First-principles data

Formula  Symmetry  Method  Remark  Computed electronic band gap [eV]
Cd8SSe4Te3  P3m1  PW91  doubtful: the gap is so narrow that the bands may be crossed or inverted  0.0